Simulation summary

a collision-limit estimate on r²SCAN-D4//PBE0-D3(BJ) predicts that the gas-phase reaction AlF3(OH2) → AlF3 + H2O (remark: not checked against measurements) has a log10 of the upper limit to the high-pressure-limit rate constant (s⁻¹) at 200 °C of 2.5, a log10 of the upper limit to the high-pressure-limit rate constant (s⁻¹) at 300 °C of 4.9 and a log10 of the upper limit to the high-pressure-limit rate constant (s⁻¹) at 400 °C of 6.5. HSE06 on r²SCAN+rVV10 geometries gives antipolar Pbca ZrO₂ co-doped with 12.5% La and 6.25% Ce on the cation sublattice and charge-compensated by 3.12% vacancies on the O sublattice (relaxed lattice parameters and positions (zero stress), one Zr₂₆La₄Ce₂O₆₂ SQS, no configurational averaging) (remark: not checked against measurements; the polar phase is strongly distorted; the antipolar phase is strongly distorted) an energy referenced to the polar Pca21 structure of 9.1 meV per formula unit. r²SCAN+rVV10 gives a Pbcn ZrO₂ (100) slab in vacuum (6 cation layers) (planes indexed in a 5.0 × 5.6 × 5.2 Å lattice, strained by +3% along both in-plane axes, bare surfaces) (remark: not checked against measurements) a total energy of the uncleaved crystal at matching strain relative to that of undeformed monoclinic bulk (space group P21/c) of 159.0 meV per cation. r²SCAN-D4/SMD//B3LYP-D4 with no outer waters predicts that the aqueous equilibrium [Ge(H2PO4)(OH)3(H2O)] + H3PO4 ⇌ [Ge(H2PO4)2(OH)2(H2O)] + H2O (ligand, in any protonation state: phosphate) (remark: not checked against measurements, and ωB97M-V/SMD's mean absolute error on binding constants is 8.1 log units) has a log K value for the reaction at 25 °C of 1.2. r2SCAN gives Al on Co's site next to a vacancy of Co in fluorite-type CoSi2 (space group Fm-3m) (in the lowest form on its migration path) (remark: a rival form or path lies close; not checked against measurements) an Ω_rel of 5.7 Å3. binary-encounter-Bethe (BEB) theory on Hartree-Fock orbitals with an ωB97M-V threshold gives gaseous Ni(EtCp)F (name: (ethylcyclopentadienyl)fluoronickel) (remark: not checked against measurements; its ionization threshold is unsure; Hartree-Fock's electronic state may differ from DFT's) a total electron-impact ionization cross section at the peak of 17.9 Å² and an electron energy E_max at peak ionization cross section of 86 eV. r²SCAN ΔSCF on r²SCAN+rVV10 geometries gives a Ru atom (bonded to 10 C, and to Al of the surface) of intact adsorbed Ru(EtCp)2 on pristine α-Al₂O₃(0001) (0.73 nm⁻² coverage) (remark: not checked against measurements; less sure for a transition metal in a compound) a core-level Ru 3d5/2 binding-energy shift (relative to Ru bonded to 10 C in gaseous Ru(EtCp)2) of 0.69 eV, an initial-state part of the Ru 3d5/2 shift (relative to Ru bonded to 10 C in gaseous Ru(EtCp)2) of 1.57 eV and a final-state (screening) part of the Ru 3d5/2 shift (relative to Ru bonded to 10 C in gaseous Ru(EtCp)2) of -0.88 eV. scalar-relativistic r²SCAN gives an isolated Na⁰–Ca⁰ atom pair (most stable electronic state found within the spin-unrestricted approach) a ⟨S²⟩ value at R = 0.4 Å of 0.75, a ⟨S²⟩ value at R = 0.45 Å of 1.24, a ⟨S²⟩ value at R = 0.5 Å of 3.75, a ⟨S²⟩ value at R = 0.6 Å of 3.75, a ⟨S²⟩ value at R = 0.7 Å of 3.75 and a ⟨S²⟩ value at R = 0.8 Å of 0.77. r²SCAN on r²SCAN+rVV10 geometries gives a surface N atom (bonded to 4 Al; 0.1 Å below the adsorbate-free surface's top heavy atom) beside reacted CF2 (split into CF (on Al and N) and F (on Al)) on clean (101̄0) surface of AlN (1.08 nm⁻² coverage) (remark: other products may be lower) a Bader charge on N in the ground state of -2.39 e and a Q_Bader of N (final state, incl. core-hole charge) of -1.75 e. r²SCAN-D4//ωB97X-D3(BJ) gives gaseous AlMe(SH) (name: methyl(sulfanyl)aluminium) (remark: not checked against measurements) a vertical ionization energy of 7.60 eV, a first adiabatic ionization energy of 6.81 eV, a vertical first electron affinity of 0.85 eV, an adiabatic electron affinity of 1.23 eV and an E(neutral) − E(anion) at the anion's equilibrium geometry of 1.52 eV. HSE06-D3(BJ)//r²SCAN+rVV10 predicts that the reaction O-H* + HfCl4 → O-HfCl3* + HCl at a full inhibitor layer of butylphosphonic acid (bound by BuPO3H2 + OH* → PC4H10O3* + H2O; 3.4 per nm²), less one molecule per cell, on amorphous TiO2 with 4.1 OH per nm² (1.46 nm² cell) (remark: not checked against measurements; from a constrained structure, not a true saddle; one patch of a glass that a learned potential made; the products lie above the transition state; the reference layer relaxed to a lower form) has a transition-state level, with the zero of energy at the separated reactants of 0.42 eV and a TS energy on the inhibited surface relative to that on the uninhibited surface, each at its best site of 2.10 eV. transition-state theory on HSE06-D3(BJ)//r²SCAN+rVV10 with a ωB97M-V cluster correction predicts that the etch step (*Si)(*SiH)2SiF + HF(g) → (*SiH)2SiF2 + *SiH (HF breaking the Si-Si back bond) on Si(110), with one H on each top Si atom (1.25 nm² cell) (remark: r2SCAN+rVV10 missed its lab check on barriers) has a log10 of the reaction rate per free site in s⁻¹ from the gas phase at 1 Torr and 25 °C of -23.9, a log10 of the reaction rate per free site in s⁻¹ from the gas phase at 1 Torr and 250 °C of -12.3, a log10 of the reaction rate per free site in s⁻¹ from the gas phase at 1 Torr and 600 °C of -6.0, a log10 of the rate constant in s⁻¹ for reaction from the adsorbed state at 25 °C of -18.6 and a log10 of the rate constant in s⁻¹ for reaction from the adsorbed state at 250 °C of -5.5. r2SCAN predicts that Sr replacing Hf (Sr(Hf)) in o-HfO₂ (space group Pca2₁, orthorhombic) has a shortest Sr–O separation, defect charge +2 of 2.37 Å, a displacement of Sr from the lattice site in charge state +2 of 0.56 Å, a shortest Sr–O separation, defect charge -1 of 2.31 Å and a displacement of Sr from the lattice site in charge state -1 of 0.15 Å. r2SCAN gives As on Si's site in β-Si3N4 (space group P63/m) (charge -3) a N Bader charge (one atom, 3.0 Å from the defect center) of -2.31 e, a Si Bader charge (one atom, 3.0 Å from the defect center) of 3.07 e, a N Bader charge (one atom, 3.1 Å from the defect center) of -2.32 e, a Si Bader charge (one atom, 3.2 Å from the defect center) of 3.08 e, a N Bader charge (one atom, 3.6 Å from the defect center) of -2.32 e and a Si Bader charge (one atom, 3.7 Å from the defect center) of 3.07 e. HSE06 on r²SCAN geometries gives ordered Sc-for-Ga substitution (1 per 8 Ga sites) in GaAs (space group F4̄3m, cubic) (Ga₇ScAs₈ (F4̄3m), uncharged cell, stretched in the [111] direction with all other strains free to relax) (remark: on a coarse k-mesh that may miss the band edges) a band gap at the r2SCAN peak stress (highest occupied to lowest unoccupied level, zero if the solute adds carriers) of 0.37 eV. r²SCAN+rVV10 gives the surface obtained from the bare (111) face of bixbyite-structured In₂O₃ by exchanging 5.1 O per nm² for 2 Br apiece (in-plane supercell area: 1.78 nm2) (remark: a rebuilt layer, which a real surface needn't reach; from a provisional projection) an average Br–In ICOHP of added Br bonded to 1 In of -5.52 eV and an ICOBI bond index of the Br–In bonds, averaged over added Br with In coordination number 1 of 0.90.